MACE-MPA-0 (machine-learned potential) predicts that Gd2MnCo2 (Immm, No. 71) (remark: without LO-TO splitting) has an ω_max(Γ) of 202 cm^-1.

r2SCANh predicts that InVO4 (F-43m, No. 216) has a computed band gap of 5.12 eV.

DFT-HSE06 predicts that L10 NiFe (P4/mmm) (+3% uniaxial strain along [100]) (remark: without LO-TO splitting) has an ω_max(Γ) of 249 cm^-1.

HLE17 gives LiTaIrAl (F-43m, No. 216) (remark: doubtful: the gap is so narrow that the bands may be inverted) an average electron effective mass of 0.25 m₀.